Simulation summary

Q: What does transition-state theory on rev-vdW-DF2//r2SCAN+rVV10 give for the reaction Ge2H6(g) + H* → GeH3* + GeH4(g) (exchange with a surface group; the molecule's Ge atom gives one of its own H atoms to the leaving group, and takes the surface's) at a surface Si atom on H-covered Si(001)-2×1, strained by +3.0% in its plane (2.51 nm² cell) (remark: not checked against measurements)?
A: The common logarithm of the barrier-crossing frequency per free site, in s⁻¹, from the gas at 1 Torr and 400 °C is -5.4, the common logarithm of the barrier-crossing frequency per free site, in s⁻¹, from the gas at 1 Torr and 600 °C is -3.4, the common logarithm of the barrier-crossing frequency per free site, in s⁻¹, from the gas at 1 Torr and 800 °C is -2.0, the common logarithm of the barrier-crossing frequency per free site, in s⁻¹, from the gas at 1 Torr and 1000 °C is -1.1, the log10 k_ads→TS (k in s⁻¹) at 400 °C is 2.9 and the log10 k_ads→TS (k in s⁻¹) at 600 °C is 5.4.

Q: What does HISS give for an Y_Si center in zinc blende Si0.5Ge0.5 (alloy with ordered site occupancy, spin-only moment 0 μ_B at charge state +1, 1 μ_B at charge state 0)?
A: The configuration-coordinate difference ΔQ between the q = +1 and q = 0 equilibrium geometries is 8.52 amu^½ Å and the maximum atomic displacement between charge states +1 and 0 is 0.62 Å.